DFT results

Within r²SCAN+rVV10 with HSE06 band edges, a C substitutional on As in Ca8AsP3I4 [R-3m] is found to have a transition level above valence band (+1/0) of 0.37 eV, a transition level below conduction band (+1/0) of 1.90 eV, a transition level above valence band (0/-1) of 1.12 eV and a transition level below conduction band (0/-1) of 1.15 eV.
A F substitutional on O in AgBi3O2(PO4)2 [P1] (Wyck. 1a, frac. coords. 0.82 0.35 0.01) was studied in r²SCAN with HSE06 band edges, where its transition level above valence band (+1/0) equals 2.72 eV and its transition level below conduction band (+1/0) equals 1.00 eV.